Simulation summary

ZnPd2Ti in I4/mmm | r2SCAN | unscreened plasma energy of free electrons 1.98 eV | lowest plasmon 11.85 eV | sunlight absorbed by an opaque piece 45 % | daylight through a 10 nm film 20 % | width of hyperbolic range 0.00 eV | mean interband ε2 from 800 to 2500 nm 34
Sr2YMnS5 in Cmc21 | r2SCAN | electron density of states mass 4.6 m_e | effective density of conduction states at 300 K 2.4e+20 per cm³ | distance to the next conduction band of its spin 0.05 eV | hole mass 3.5 m_e | hole density of states mass 3.4 m_e | effective density of valence states at 300 K 1.6e+20 per cm³
RhZrHf2 in P4/mmm | r2SCAN | field gradient Vzz (Hf) 4.47 ×10²¹ V/m² | field gradient's asymmetry (Hf) 0.00 | quadrupole coupling size (Hf) 364 MHz | highest NQR line (Hf) 78.1 MHz | field gradient Vzz (Zr) 5.12 ×10²¹ V/m² | field gradient's asymmetry (Zr) 0.00
Zr2ScP in Cmcm | r2SCAN | elastic constant (C44) 48.7 GPa | elastic constant (C55) 92.4 GPa | elastic constant (C66) 53.9 GPa
SnCrSe3 in P21/m | r²SCAN+rVV10 | energy of formation -0.61 eV/atom
Nb3Co4Ga2 in P-3m1 | r2SCAN | interband ε2 (0.5 eV) 35 | interband ε2 (0.75 eV) 31 | interband ε2 (1 eV) 31 | interband ε2 (1.25 eV) 22 | interband ε2 (1.5 eV) 27 | interband ε2 (2 eV) 31
Ba5Sb2O10 in Cmc21 | r2SCAN | mean Bader basin volume (Ba) 24.2 Å³ | mean Bader basin volume (Sb) 9.1 Å³ | mean Bader basin volume (O) 15.3 Å³
Ni2Zr2As3 in C2/m | r2SCAN | mean Bader charge (Zr) 1.65 e | mean Bader charge (Ni) -0.08 e | mean Bader charge (As) -1.04 e
WCrAlO6 in P-31c | r²SCAN+U | mean spins with what they induce (Cr) 3 μB
Al5Zn3 in P-1 | r2SCAN | interband ε2 (3 eV) 7.4 | interband ε2 (5 eV) 1.5
CdAg2Cs3Cl9 in P-3m1 | r²SCAN+rVV10 | energy of formation -1.54 eV/atom
Rb4AtBr3 in Cmmm | r²SCAN+rVV10 shifted to the HSE06 gap | refractive index at long wavelengths 1.66 | electronic permittivity 2.75 | refractive index at 589 nm 1.69 | birefringence at long wavelengths 0.002 | birefringence at 589 nm 0.002 | Abbe number 30
Ca3Mg2In3 in Immm | r2SCAN | electrons per atom (filled shells, In 5s) 1.6 | band centre from the Fermi level (filled shells, In 5s) -5.31 eV | electrons per atom (filled shells, In 5p) 3.2 | band centre from the Fermi level (filled shells, In 5p) -1.72 eV
Cu2TiSc3 in P4mm | r2SCAN | interband ε2 (3 eV) 7.8 | interband ε2 (5 eV) 6.6
SrGeF6 in Fm-3m | r2SCAN | energy of formation -3.30 eV/atom
Pu3TlCs2O12 in C2/m | HSE06 | calculated least direct gap 2.19 eV